DFT results

Co4K3O8 (P-4); r²SCAN+U; volume 16 Å³/atom